Calculated properties

When the reaction Mo(Cp)* → Mo(cyclo[CCHCHCHCH])* + H* on Mo(321) is calculated with RPBE//rev-vdW-DF2 (remark: this method puts whole depositions too far uphill), the reaction energy for separately adsorbed reactants and products is -0.54 eV.
We ran optB88-vdW//r2SCAN+rVV10 on the reaction Ru(EtCp)2 → C14H17Ru* + H* (by C-H scission; Ru(EtCp)2 = bis(ethylcyclopentadienyl)ruthenium) at a full inhibitor layer of benzenethiol (bound by PhSH → C6H5* + S* + ½ H2; 1.9 per nm²), less one molecule per cell, on pristine Ru(0001) (A = 1.57 nm² per cell) (remark: not checked against measurements; no path to this product was searched; the inhibitors move aside, over an unknown barrier) and found that its energy of the adsorbed products relative to the separated reactants is -1.68 eV.
When the CH3CHCH(a) → CH3CCH(a) + H(a) step on the C49-TiSi2(021) slab terminated by Si (bulk cell with a < c < b) is calculated with r2SCAN+rVV10//rev-vdW-DF2 (remark: not checked against measurements), the reaction energy for separately adsorbed reactants and products is 0.19 eV.
When COH* → CO* + H* on Al/Rh-terminated RhAl(110) is calculated with r2SCAN+rVV10//rev-vdW-DF2 (remark: not checked against measurements), the reaction energy for separately adsorbed reactants and products is -1.62 eV.
We ran RPBE//rev-vdW-DF2 on the reaction SiH2Cl2* → SiH2Cl* + Cl* on Ni-terminated δ-Ni2Si(100) (axes b < a < c) (remark: not checked against measurements) and found that its reaction energy for separately adsorbed reactants and products is -0.37 eV.
When the reaction Hf-O + HF → Hf-F + H-O of one molecule with one Hf-O bond in amorphous-phase HfO2 (for one 2.17 Å bond chosen as representative, with 7 O around the Hf under attack and 4 Hf around the leaving O, at 101°, 106° and 130° to the bond) is calculated with PBE0-D3(BJ) on r2SCAN+rVV10 geometries (remark: the same calculation in r2SCAN+rVV10 missed its lab check on reaction energies; a learned potential made the glass; other bonds change too; the search is unsure in glasses with a metal; the molecule splits at another bond first; the attacked bond doesn't fully break), the energy of reaction from the separated gas molecule and glass, negative when energetically favored is 0.16 eV.
When the conversion of adsorbed OCHC(O)O and adsorbed oxygen into adsorbed OC(O)CO and adsorbed OH on Cu(111) is calculated with r2SCAN+rVV10//rev-vdW-DF2 (remark: not checked against measurements), the reaction energy for separately adsorbed reactants and products is -0.02 eV.
We ran HSE06-D3(BJ)//r2SCAN+rVV10 on the reaction [C4H10O2Si]H* + MoCl5 → [C4H10O2Si]MoCl4* + HCl at a full inhibitor layer of butyltrihydroxysilane (bound by Si(nBu)(OH)3 + H* → SiC4H11O2* + H2O; 2.8 per nm²) on amorphous SiO2 with 4.1 OH per nm² (1.45 nm² cell) (remark: not checked against measurements; one patch of a glass that a learned potential made; the slab has a lower form) and found that its energy of the adsorbed products relative to the separated reactants is -0.66 eV.